With r2SCAN meta-GGA, we obtain for the strontium bismuth americium oxide Sr2BiAmO6 (space group #14) an electron mass parallel to the c-axis of 1.2 mₑ and an effective electron mass in the b direction of 4.3 mₑ.
With r²SCAN+rVV10, we obtain for C12H8O4 (space group #2) a me* (12° from [01−1]) of 0.91 mₑ, a me* at 3° from a of 2.2 mₑ and a me* (16° from [011]) of 5.1 mₑ.
With r²SCAN+U, we obtain for hematophanite-type Fe3Pb4O8Br an electron effective mass in the ab plane of 1.4 mₑ and an electron mass parallel to the c-axis of 7.2 mₑ.
With r²SCAN+U, we obtain for vanadium(III) oxide (space group #14) a me* at 4° from a of 5.2 mₑ and a me* (4° from c*) of 14 mₑ.
Calculations on chalcopyrite ZnSiAs2 (space group I-42d) with r2SCAN meta-GGA yield an electron effective mass in the ab plane of 0.31 mₑ and an electron mass parallel to the c-axis of 0.50 mₑ.
With r2SCAN meta-GGA, we obtain for MgCN2 (space group R-3m) an electron effective mass in the ab plane of 1.1 mₑ and an electron mass parallel to the c-axis of 0.77 mₑ.
Calculations on C5H9DyN2O8 (space group #20) with r²SCAN+rVV10 yield an electron mass parallel to the c-axis of 3.0 mₑ and an effective electron mass in the a direction of 7.6 mₑ.
Calculations on Mg2(PO4)(OH) (space group Pnma) with r2SCAN meta-GGA yield an effective electron mass in the a direction of 0.47 mₑ, an effective electron mass in the b direction of 0.49 mₑ and an electron mass parallel to the c-axis of 0.51 mₑ.
Calculations on C2HAgN4O2 (space group P21/c) with r²SCAN+rVV10 yield an effective electron mass in the a direction of 4.8 mₑ, an effective electron mass in the b direction of 5.8 mₑ and an effective mass of electrons along the ab-plane normal of 32 mₑ.
Calculations on NbYON2 (space group #1) with r2SCAN meta-GGA yield a me* (12° from [1−10]) of 0.40 mₑ, a me* (13° from [110]) of 0.65 mₑ and an effective mass of electrons along the ab-plane normal of 31 mₑ.
Calculations on NaK2BP2 (space group #12) with r²SCAN+rVV10 yield a me* at 10° from a of 0.80 mₑ, an effective electron mass in the b direction of 1.8 mₑ and a me* (10° from c*) of 4.3 mₑ.
With r²SCAN+rVV10, we obtain for the cesium actinium uranium sulfide Cs2Ac2US6 (space group #12) an effective electron mass in the a direction of 6.0 mₑ and an effective electron mass in the b direction of 13 mₑ.
With r2SCAN meta-GGA, we obtain for Na2TlGaF6 (space group R3) an electron effective mass in the ab plane of 0.88 mₑ and an electron mass parallel to the c-axis of 0.76 mₑ.
With r²SCAN+rVV10, we obtain for NbCs2SCl5 (space group #107) an electron effective mass in the ab plane of 1.7 mₑ and an electron mass parallel to the c-axis of 17 mₑ.
With r²SCAN+rVV10, we obtain for CsAgUSe3 (space group Cmcm) an effective electron mass in the a direction of 2.2 mₑ, an electron mass parallel to the c-axis of 14 mₑ and an effective electron mass in the b direction of 31 mₑ.
Calculations on Nb3TeCl7 (space group #164) with r²SCAN+rVV10 yield an electron effective mass in the ab plane of 4.9 mₑ and an electron mass parallel to the c-axis of 11 mₑ.